{"compound": "TaNbW6", "space_group": "P4/mmm", "method": "r2SCAN", "Nb–W nearest-neighbor distance [Å]": 2.77, "Ta–W nearest-neighbor distance [Å]": 2.77, "W–W nearest-neighbor distance [Å]": 2.77}
{"compound": "Rb3U2NpO9", "space_group": "P-3m1", "method": "r2SCAN", "Np–O nearest-neighbor distance [Å]": 2.16, "U–O nearest-neighbor distance [Å]": 2.17, "Rb–O nearest-neighbor distance [Å]": 3.06}
{"compound": "Y6RhAs2", "space_group": "P-62m", "method": "r²SCAN+rVV10", "Y–Rh nearest-neighbor distance [Å]": 2.84, "Y–As nearest-neighbor distance [Å]": 3.05}
{"compound": "C21H14N2O2", "space_group": "P-1", "method": "r²SCAN+rVV10", "C–H nearest-neighbor distance [Å]": 1.08, "O–N nearest-neighbor distance [Å]": 1.23, "C–N nearest-neighbor distance [Å]": 1.29, "C–C nearest-neighbor distance [Å]": 1.36}
{"compound": "Mg3B7O13F", "space_group": "R3c", "method": "r2SCAN", "B–O nearest-neighbor distance [Å]": 1.37, "Mg–O nearest-neighbor distance [Å]": 2.04, "Mg–F nearest-neighbor distance [Å]": 2.09}
{"compound": "cesium uranyl chloride", "space_group": "C2/m", "method": "r²SCAN+rVV10", "U–O nearest-neighbor distance [Å]": 1.78, "U–Cl nearest-neighbor distance [Å]": 2.67, "Cs–O nearest-neighbor distance [Å]": 3.19}
{"compound": "Na6BaHg2", "space_group": "P4/mmm", "method": "r2SCAN", "Hg–Hg nearest-neighbor distance [Å]": 3.00, "Na–Hg nearest-neighbor distance [Å]": 3.17, "Na–Na nearest-neighbor distance [Å]": 3.43, "Ba–Hg nearest-neighbor distance [Å]": 3.75}
{"compound": "ZnBeSe2", "space_group": "Cm", "method": "r2SCAN", "Be–Se nearest-neighbor distance [Å]": 2.22, "Zn–Se nearest-neighbor distance [Å]": 2.41}
{"compound": "Sr4PtAg", "space_group": "P4/mmm", "method": "r2SCAN", "Sr–Pt nearest-neighbor distance [Å]": 3.23, "Sr–Ag nearest-neighbor distance [Å]": 3.34}
{"compound": "La4P3S", "space_group": "Cmmm", "method": "r²SCAN+rVV10", "La–P nearest-neighbor distance [Å]": 2.98, "La–S nearest-neighbor distance [Å]": 3.02}
{"compound": "Rb3Na2NpF9", "space_group": "P-3m1", "method": "r2SCAN", "Np–F nearest-neighbor distance [Å]": 2.16, "Na–F nearest-neighbor distance [Å]": 2.20, "Rb–F nearest-neighbor distance [Å]": 2.70}
{"compound": "Au14InSb", "space_group": "Amm2", "method": "r2SCAN", "Au–In nearest-neighbor distance [Å]": 2.84, "Au–Au nearest-neighbor distance [Å]": 2.85, "Au–Sb nearest-neighbor distance [Å]": 2.87}